Crystal	System	Theory	Remark	Result
amorphous InGaZnO4 of low density (5.24 g/cm³)	O atom (bonded to 2 In and 1 Ga at 1.82 to 2.44 Å), defect-free, quenched sample 4	LAK on r²SCAN geometries	such values missed their lab check; a learned potential made the glass	electric quadrupole coupling constant C_Q of the O-17 nucleus 5.53 MHz
amorphous multicomponent oxide with In, Ga and Zn cations in a mole ratio of 2:2:1	O atom (bonded to 3 In and 1 Zn at 2.10 to 2.19 Å), defect-free, melt-quenched sample 8	r2SCAN	such values missed their lab check; a learned potential made the glass	electric quadrupole coupling constant C_Q of the O-17 nucleus 1.45 MHz; quadrupolar asymmetry parameter ηQ 0.46
amorphous multicomponent oxide with In, Ga and Zn cations in a mole ratio of 4:2:3	O atom (bonded to 2 In and 1 Ga; 3.75 Å from the defect) at interstitial H (charge -1; as a hydroxyl; nearest metals Zn at 2.3 Å, Ga at 2.5 Å, Zn at 2.6 Å, In at 2.8 Å and Zn at 2.9 Å)	r2SCAN	such values missed their lab check; a learned potential made the glass; it may ionize in a larger cell; metals trap two of the electrons, and in HSE06 such forms are almost never as stable as charge +1; includes a lasting rearrangement of the glass; the sign means little, as η is near 1	electric quadrupole coupling constant C_Q of the O-17 nucleus -4.41 MHz; quadrupolar asymmetry parameter ηQ 0.97